First-principles data

Formula  Case  Functional  Remark  Result
bare AlN(10-10)  ordered monolayer of the phosphonic acid C11H26NO3P (R-PO(OH)2 → RPO3H* + H*, R = 11-aminoundecyl, H* on a surface anion), 4.32 molecules per nm², 2 per cell  rev-vdW-DF2  this kind of calculation missed its lab check; such changes were mostly too negative; protons moved, so the layer isn't quite the equation's product; the molecules pull a cation off the surface, and may etch it  vacuum level shift ΔE_vac on coating, excluding band bending -1.66 eV
bare (110)-oriented tantalum surface  ordered monolayer of the phosphonic acid C11H25O3P (R-PO(OH)2 → RPO3H* + ½ H2, R = undecyl), 5.21 molecules per square nanometre, with 2 in the computational cell  BEEF-vdW on rev-vdW-DF2 geometries  this kind of calculation missed its lab check; such changes were mostly too negative  work function change upon coating -2.72 eV
hydroxylated wurtzite ZnO(0001), with 5.6 bridging OH per nm²  ordered monolayer of the aminosilane C8H21NSi (O-H* + R-SiMe2(NMe2) → O-SiMe2R* + HNMe2, R = butyl), 2.77 molecules per square nanometre, with 1 in the computational cell  r2SCAN+rVV10 on rev-vdW-DF2 geometries  this kind of calculation missed its lab check; the polar slab has an unscreened field; such changes were mostly too negative  vacuum level shift ΔE_vac on coating, excluding band bending 0.84 eV
uncoated rutile-phase SnO2(110)  ordered monolayer of the alcohol C12H26O (R-OH → RO* + H*, R = dodecyl, H* on a surface anion), 2.33 molecules per square nanometre, with 1 in the computational cell  BEEF-vdW on rev-vdW-DF2 geometries  this kind of calculation missed its lab check; sensitive to the slab's thickness; such changes were mostly too negative  vacuum level shift ΔE_vac on coating, excluding band bending -1.18 eV
bare rutile GeO2(110)  ordered monolayer of the carboxylic acid C9H18O2 (R-COOH → RCOO* + H*, R = octyl, H* on a surface anion), 3.74 molecules per nm², 2 per cell  rev-vdW-DF2  this kind of calculation missed its lab check; sensitive to the slab's thickness; such changes were mostly too negative  vacuum level shift ΔE_vac on coating, excluding band bending -2.50 eV